## zinc gallium carbide Zn2Ga2C3 [R3m], using the Zn2Sn2C3 cell parameters
revTPSS results
mean density of states in a window of roughly ±0.2 eV centred on E_F: 0.543 states/eV per atom